Task: estimate the GGA-PBEsol result for the (010) surface of SnZn5Sc6 (Cmmm) (21.3 Å film).
Answer: calculated band-gap energy 0.00 eV

Q: What does N12-SX give for a sheet of LaH2I (P-3m1) (1 layer)?
A: The calculated band-gap energy is 3.11 eV.

Task: estimate the rMS-RPBEl result for Al2RhRu2Ti (P4mm).
Answer: calculated band-gap energy 0.00 eV

Task: estimate the HSE03 result for ordered Zr0.6Ti0.4N (I4/mmm).
Answer: calculated band-gap energy 0.00 eV